{"compound": "Rb₃Ta₃O₆(BO₃)₂", "space_group": "P-62m, hexagonal", "method": "r²SCAN", "minimum boron–oxygen bond distance d_min [Å]": 1.37, "minimum tantalum–oxygen bond distance d_min [Å]": 1.94, "minimum rubidium–oxygen bond distance d_min [Å]": 2.83}
{"compound": "TaPtGa", "space_group": "F-43m", "method": "r²SCAN", "minimum platinum–gallium bond distance d_min [Å]": 2.61, "minimum tantalum–platinum bond distance d_min [Å]": 2.61}
{"compound": "La₂Mg₂Sb₂N", "space_group": "I4/mmm, tetragonal", "method": "r²SCAN", "minimum magnesium–nitrogen bond distance d_min [Å]": 2.29, "minimum lanthanum–nitrogen bond distance d_min [Å]": 2.46, "minimum magnesium–antimony bond distance d_min [Å]": 3.12}
{"compound": "BaTa₂F₁₁", "space_group": "Ibam, orthorhombic", "method": "r²SCAN", "minimum tantalum–fluorine bond distance d_min [Å]": 1.94, "minimum barium–fluorine bond distance d_min [Å]": 2.64}